{"formula": "SrBiFeZrO6", "sg": "R3", "xc": "DFT-r2SCAN", "remark": "not the ground state", "magnetic moment [μ_B/atom]": 0.50}
{"formula": "SrCoPdO6", "sg": "P312", "xc": "DFT-r2SCAN", "magnetic moment [μ_B/atom]": 0.33}